First-principles data

PBEsol+DMFT predicts that cubic MnIn₁₂ [#204] (under 3 GPa pressure) has a largest local d moment surviving at long times in the paramagnet of 3.518 μB and an instantaneous d-shell moment (maximum over sites) of 3.665 μB.
r2SCANh predicts that triclinic MnZnF₄ [#2] (remark: not the ground state) has a magnetic moment per atom of 0.83 μ_B/atom.
HSE06+D3 predicts that trigonal SiSe₂ [#164] (-3% strain applied along the [11-20] axis) has an average strain perpendicular to the loading direction of 0.528 %.
DFT-PBEsol predicts that rhombohedral Ta₄B₃P [#166] has a V/N of 12.9 Å3/atom.
AM05 predicts that trigonal TaNb₂MoCo₈ [#156] has a magnetic moment per atom of 0.50 μ_B/atom.
PET-OMat-S (machine-learned potential) predicts that hexagonal AgCuIn₂ [#187] has a lowest zone-centre optic mode frequency (negative when imaginary) of 44.77 cm^-1.
DFT-HSE06 gives monoclinic MgV₅O₁₂ [#5] (ε = +2% along [100], all other strain components zero) a theoretical VBM–CBM gap of 1.32 eV.
r2SCAN50 predicts that monoclinic TiPt₂S₂Se₄ [#8] (under +4.5% shear between [100] and [010]) has a theoretical minimum direct energy gap of 3.472 eV.